periclase (magnesium oxide), Na–Na defect pair (NaMg–NaMg), charge 0, spin 1, about D2h symmetry, nucleus: Mg with 6 O at 2.07 to 2.19 Å, 2.19 Å from the atom with the most spin, mean of 4 alike | PBEsol on HSE06 geometries (remark: HSE06, which gave the structure, may spread the hole too far; not a gapped ground state in this method; the isotropic part lacks core polarization) | ²⁵Mg isotropic hyperfine coupling constant 1.02 MHz | anisotropic ²⁵Mg hyperfine coupling constant b (A∥ = a + 2b) -0.07 MHz
HZO (space group Pc), Mg–H defect pair (Mg_{Hf}–H_{i}), polar orthorhombic phase, Hf and Zr in alternate (001) planes, charge 0, spin 1/2, about C1 symmetry, nucleus: Mg with 7 O at 2.06 to 2.36 Å and 1 H at 2.14 Å, part of the defect, 2.1 Å from the atom with the most spin | r2SCAN on HSE06 geometries (remark: this charge is never the stable one; the isotropic part lacks core polarization) | ²⁵Mg isotropic hyperfine coupling constant 2.79 MHz | anisotropic ²⁵Mg hyperfine coupling constant b (A∥ = a + 2b) -0.18 MHz
β-silicon nitride (space group P63/m), Mg–Si defect pair (MgSi–SiN), charge 0, spin 1/2, on the N site with 3 Si at a mean 1.73 Å, about Cs symmetry, nucleus: Mg with 3 N at 2.12 to 2.18 Å and 1 Si at 2.45 Å, part of the defect, 2.53 Å from the atom with the most spin | r2SCAN on HSE06 geometries (remark: the isotropic part lacks core polarization) | ²⁵Mg isotropic hyperfine coupling constant 0.92 MHz | anisotropic ²⁵Mg hyperfine coupling constant b (A∥ = a + 2b) -3.47 MHz
wurtzite AlN (space group P63mc), Mg on Al's site next to interstitial H, charge -1, spin 1/2, about Cs symmetry, nucleus: Mg with 4 N at 2.02 to 2.05 Å, part of the defect, 2.32 Å from the atom with the most spin | DD-PBE0 on HSE06 geometries (remark: this charge is never the stable one; the isotropic part lacks core polarization) | ²⁵Mg isotropic hyperfine coupling constant -0.23 MHz | anisotropic ²⁵Mg hyperfine coupling constant b (A∥ = a + 2b) -0.18 MHz
3C-gallium phosphide, Mg–H defect pair (Mg_{Ga}–H_{i}), charge -1, spin 1/2, about Cs symmetry, nucleus: Mg with 1 H at 2.13 Å and 4 P at 2.44 to 2.49 Å, part of the defect, 3.92 Å from the atom with the most spin | DD-PBE0 on HSE06 geometries (remark: this charge is never the stable one; the isotropic part lacks core polarization) | ²⁵Mg isotropic hyperfine coupling constant -6.72 MHz | anisotropic ²⁵Mg hyperfine coupling constant b (A∥ = a + 2b) -0.46 MHz
4H-silicon carbide, Be–Mg defect pair (BeSi–MgSi), 4H polytype, charge -1, spin 1/2, on the hexagonal site of Si and the hexagonal site of Si, about C1 symmetry, nucleus: Mg with 4 C at 2.06 to 2.19 Å, part of the defect, 2.17 Å from the atom with the most spin | HSE (remark: may be spin-contaminated; the isotropic part lacks core polarization) | ²⁵Mg isotropic hyperfine coupling constant 7.42 MHz | anisotropic ²⁵Mg hyperfine coupling constant b (A∥ = a + 2b) 2.64 MHz